First-principles data

compound	symmetry	system	method	remark	result
Rh-Pt compound Rh5Pt2	R-3m, No. 166	-	DFT-r2SCAN	-	formation enthalpy 0.00 eV/atom
CoTi7O16 (cobalt titanium oxide)	P21/m, No. 11	-	DFT-r2SCAN	-	rigidity modulus 64 GPa; elastic modulus (E) 174 GPa
BaMg3Ga2Ge2O10Cl2	P-1	-	DFT-r2SCAN	-	incompressibility 82 GPa
Er-Ir-Pt compound Er4Ir3Pt9	Pm-3m, No. 221	-	DFT-r2SCAN	-	formation enthalpy -0.99 eV/atom
GaCl2F	P-1, No. 2	-	r2SCAN+rVV10	-	incompressibility 23 GPa
Sr6PbZrB6O18	R-3, No. 148	-	DFT-HSE06	-	calculated direct band gap 5.18 eV
Zr2MoSi2	P4/mbm	(111) surface	DFT-r2SCAN	-	E_surf 2.29 J/m²
ScBiTeO6	P-31c, No. 163	-	DFT-r2SCAN	-	theoretical density 6.52 g/cm^3; energy relative to competing phases 24 meV per atom; cohesive energy E_c 4.80 eV/atom
V2W10N13 (vanadium tungsten nitride)	I4/mmm, No. 139	-	DFT-r2SCAN	-	V/N 11.0 Å³ per atom
Zn2Ga2S5 (zinc gallium sulfide)	P1, No. 1	-	DFT-r2SCAN	-	formation enthalpy -0.88 eV/atom
Zr6CN3	R3, No. 146	-	DFT-r2SCAN	-	rigidity modulus 111 GPa; elastic modulus (E) 281 GPa
ordered Ga0.5Al1.5Te3	P1, No. 1	-	r2SCAN+rVV10	-	V/N 31.6 Å³ per atom
Cs6TaO4 (cesium tantalum oxide)	C2221, No. 20	(021) surface plane	r2SCAN+rVV10	perhaps lowered by a distortion	E_surf 0.12 J/m²
Tl2Zr4Te5 (thallium zirconium telluride)	P63/mmc, No. 194	spin-restricted	r2SCAN+rVV10	-	V/N 26.5 Å³ per atom
Li2HgCl4 (lithium mercury chloride)	Cmmm, No. 65	-	r2SCAN+rVV10	-	formation enthalpy -1.54 eV/atom
Co8Zn3Ge5 (cobalt zinc germanide)	Pm-3m, No. 221	-	DFT-r2SCAN	-	theoretical density 9.21 g/cm^3; energy relative to competing phases 88 meV per atom; cohesive energy E_c 3.85 eV/atom; total density of states (TDOS) at E_F 0.39 per eV per atom